Simulation summary

formula & case & theory & remark & result \\
\hline
gaseous Ni(CO)3(NH3) & name: amminetricarbonylnickel & CCSD(T)//ωB97X-D3(BJ) & not checked against measurements; a large triples correction & vertical ionization potential 7.90 eV; IE_ad 7.49 eV \\
gaseous SnCl4(PH3) & name: tetrachloro(phosphine)tin & CCSD(T)//ωB97X-D3(BJ) & not checked against measurements & vertical ionization potential 10.64 eV; vertical EA 1.20 eV; adiabatic electron affinity (anion is a weakly bound complex of fragments) 2.43 eV; negative-ion vertical detachment energy (ion made up of loosely held fragments) 3.64 eV \\
gaseous Cu(nacnac)(NCMe) & name: (acetonitrile)(N,N'-dimethyl-2,4-pentanediiminato)copper & PBE0-D3(BJ)//ωB97X-D3(BJ) & not checked against measurements & vertical ionization potential 6.45 eV; adiabatic ionisation energy to the rearranged cation 5.94 eV \\
gaseous TiPh(OMe)3 & name: trimethoxo(phenyl)titanium & PBE0-D3(BJ)//ωB97X-D3(BJ) & not checked against measurements & vertical ionization potential 8.40 eV; IE_ad 7.77 eV; adiabatic electron affinity EA_ad 0.65 eV; anion vertical detachment energy 1.32 eV \\
gaseous Zr(NMe2)3(SMe) & name: tris(dimethylamido)(methanethiolato)zirconium & PBE0-D3(BJ)//ωB97X-D3(BJ) & not checked against measurements & vertical ionization potential 7.38 eV; IE_ad 6.93 eV; adiabatic electron affinity EA_ad 0.03 eV; anion vertical detachment energy 0.49 eV \\
gaseous Y(OH)(OiPr)2 & name: hydroxodiisopropoxoyttrium & PBE0-D3(BJ)//ωB97X-D3(BJ) & not checked against measurements & vertical ionization potential 8.71 eV; IE_ad 8.34 eV; vertical EA 0.31 eV; adiabatic electron affinity EA_ad 0.51 eV; anion vertical detachment energy 0.71 eV \\
gaseous Cu(Me-amd)2 & name: bis(N,N'-dimethylacetamidinato)copper & PBE0-D3(BJ)//ωB97X-D3(BJ) & not checked against measurements & vertical ionization potential 6.68 eV; vertical photodetachment energy of the anion in its rearranged form 2.65 eV \\
gaseous MoCpMe2 & name: (cyclopentadienyl)dimethylmolybdenum & CCSD(T)//ωB97X-D3(BJ) & not checked against measurements; a ground state's spin is unsure & vertical ionization potential 6.98 eV; IE_ad 6.24 eV; vertical EA 0.80 eV; anion vertical detachment energy 0.93 eV \\
gaseous Ta(CH2SiMe3)Cl4 & name: tetrachloro(trimethylsilylmethyl)tantalum & B2GP-PLYP-D3(BJ)//ωB97X-D3(BJ) & not checked against measurements & vertical ionization potential 10.15 eV; vertical EA 1.81 eV; adiabatic electron affinity EA_ad 2.09 eV; anion vertical detachment energy 2.36 eV \\
gaseous MnCp(CO)(NCMe) & name: (acetonitrile)(carbonyl)(cyclopentadienyl)manganese & PBE0-D3(BJ)//ωB97X-D3(BJ) & not checked against measurements; a ground state's spin is unsure & vertical ionization potential 5.79 eV; IE_ad 5.30 eV; vertical photodetachment energy of the anion in its rearranged form 1.67 eV \\
gaseous Ta(NtBu)(NH2) & name: amido(tert-butylimido)tantalum & CCSD(T)//ωB97X-D3(BJ) & not checked against measurements; spin-contaminated & vertical ionization potential 6.49 eV; IE_ad 6.43 eV; vertical EA 0.49 eV; adiabatic electron affinity EA_ad 0.76 eV \\
gaseous RhCl(CO)3 & name: tricarbonylchlororhodium & CCSD(T)//ωB97X-D3(BJ) & not checked against measurements & vertical ionization potential 9.33 eV; IE_ad 9.16 eV; vertical EA 0.98 eV; adiabatic electron affinity EA_ad 1.51 eV; anion vertical detachment energy 2.43 eV \\
gaseous SbCl2(OtBu) & name: (tert-butoxo)dichloroantimony & r²SCAN-D4//ωB97X-D3(BJ) & not checked against measurements & vertical ionization potential 9.53 eV; adiabatic electron affinity EA_ad 1.59 eV; anion vertical detachment energy 3.08 eV \\
gaseous MoCl4(thf)2 & name: tetrachlorobis(tetrahydrofuran)molybdenum & ωB97M-V//ωB97X-D3(BJ) & not checked against measurements; far from the other functionals & vertical ionization potential 7.79 eV; IE_ad 7.63 eV \\
gaseous Pt(CO)2(py) & name: dicarbonyl(pyridine)platinum & B2GP-PLYP-D3(BJ)//ωB97X-D3(BJ) & not checked against measurements & vertical ionization potential 8.12 eV; IE_ad 7.17 eV; vertical EA 0.13 eV; adiabatic electron affinity (anion is a weakly bound complex of fragments) 0.55 eV; negative-ion vertical detachment energy (ion made up of loosely held fragments) 1.28 eV \\
gaseous SbH2(OSiMe3) & name: dihydrido(trimethylsiloxo)antimony & ωB97M-V//ωB97X-D3(BJ) & not checked against measurements & vertical ionization potential 9.54 eV; adiabatic ionization energy (cation is a weakly bound complex of fragments) 8.29 eV; adiabatic electron affinity EA_ad 0.31 eV; anion vertical detachment energy 2.11 eV \\
gaseous TeH(hmds) & name: (bis(trimethylsilyl)amido)hydridotellurium & B2GP-PLYP-D3(BJ)//ωB97X-D3(BJ) & not checked against measurements & vertical ionization potential 7.95 eV; IE_ad 7.17 eV; adiabatic electron affinity EA_ad 0.96 eV; anion vertical detachment energy 2.27 eV \\
gaseous Ge(OH)(iPr-amd) & name: (N,N'-diisopropylacetamidinato)(hydroxo)germanium & PBE0-D3(BJ)//ωB97X-D3(BJ) & not checked against measurements & vertical ionization potential 7.68 eV; IE_ad 7.19 eV \\
gaseous Cr(CO)4(PMe3) & name: tetracarbonyl(trimethylphosphine)chromium & ωB97M-V//ωB97X-D3(BJ) & not checked against measurements; the double hybrid and the other functionals disagree & vertical ionization potential 7.00 eV; vertical EA 1.08 eV \\
gaseous Nb(NtBu)Br & name: bromo(tert-butylimido)niobium & CCSD(T)//ωB97X-D3(BJ) & not checked against measurements & vertical ionization potential 6.87 eV; IE_ad 6.72 eV; vertical EA 1.11 eV; adiabatic electron affinity EA_ad 1.54 eV; anion vertical detachment energy 1.77 eV \\
gaseous AlH(NiPr2) & name: (diisopropylamido)hydridoaluminium & CCSD(T)//ωB97X-D3(BJ) & not checked against measurements & vertical ionization potential 7.17 eV; IE_ad 5.88 eV; vertical EA 0.68 eV; adiabatic electron affinity EA_ad 1.18 eV; anion vertical detachment energy 1.45 eV \\
gaseous Se(NH2)(NHtBu) & name: amido(tert-butylamido)selenium & r²SCAN-D4//ωB97X-D3(BJ) & not checked against measurements & vertical ionization potential 8.21 eV \\
gaseous SeMe(NEt2) & name: (diethylamido)(methyl)selenium & r²SCAN-D4//ωB97X-D3(BJ) & not checked against measurements & vertical ionization potential 7.97 eV; adiabatic electron affinity (anion is a weakly bound complex of fragments) 0.47 eV; negative-ion vertical detachment energy (ion made up of loosely held fragments) 2.28 eV \\
gaseous Cu(nacnac)(C2H4) & name: (N,N'-dimethyl-2,4-pentanediiminato)(ethylene)copper & ωB97M-V//ωB97X-D3(BJ) & not checked against measurements & vertical ionization potential 6.57 eV; IE_ad 6.43 eV \\
gaseous ScEt2(NH2) & name: amidodiethylscandium & r²SCAN-D4//ωB97X-D3(BJ) & not checked against measurements & vertical ionization potential 7.53 eV; IE_ad 6.99 eV; adiabatic electron affinity including structural rearrangement of the anion 0.29 eV; vertical photodetachment energy of the anion in its rearranged form 0.68 eV \\
gaseous Ni(CO)3(OH2) & name: aquatricarbonylnickel & CCSD(T)//ωB97X-D3(BJ) & not checked against measurements; a large triples correction & vertical ionization potential 8.16 eV; IE_ad 7.53 eV \\
gaseous Cr(C6H6) & name: (benzene)chromium & r²SCAN-D4//ωB97X-D3(BJ) & not checked against measurements & vertical ionization potential 5.83 eV; IE_ad 5.57 eV; vertical EA -0.06 eV; adiabatic electron affinity (anion is a weakly bound complex of fragments) 0.18 eV; negative-ion vertical detachment energy (ion made up of loosely held fragments) 0.42 eV \\
gaseous GeH(OMe)3 & name: trimethoxygermane & CCSD(T)//ωB97X-D3(BJ) & not checked against measurements & vertical ionization potential 10.40 eV; IE_ad 9.64 eV \\
gaseous TeH(NEt2) & name: (diethylamido)hydridotellurium & ωB97M-V//ωB97X-D3(BJ) & not checked against measurements & vertical ionization potential 8.22 eV; adiabatic electron affinity (anion is a weakly bound complex of fragments) 0.74 eV; negative-ion vertical detachment energy (ion made up of loosely held fragments) 2.31 eV \\
gaseous NbF5(SMe2) & name: (dimethyl sulfide)pentafluoroniobium & r²SCAN-D4//ωB97X-D3(BJ) & not checked against measurements & vertical ionization potential 10.10 eV; adiabatic ionization energy (cation is a weakly bound complex of fragments) 8.92 eV; vertical EA 0.61 eV; adiabatic electron affinity EA_ad 1.22 eV; anion vertical detachment energy 1.70 eV \\
gaseous Hf(SiH3)(NMe2)3 & name: tris(dimethylamido)(silyl)hafnium & ωB97M-V//ωB97X-D3(BJ) & not checked against measurements & vertical ionization potential 8.22 eV; IE_ad 7.54 eV \\
gaseous Cr(CO)5(N2) & name: pentacarbonyl(dinitrogen)chromium & PBE0-D3(BJ)//ωB97X-D3(BJ) & - & vertical ionization potential 8.25 eV \\